DFT results

We ran r2SCAN+rVV10 on P42/mnm IrO2(101) on P42/mnm TiO2(101) (remark: this method failed a lab check: work of separation) and found that its work per unit area to separate the interface into two free surfaces is 3.59 J/m2.
When W(110) on YAlO3(010) (orthorhombic perovskite structure) is calculated with r2SCAN+rVV10, the interface spacing is 1.81 Å.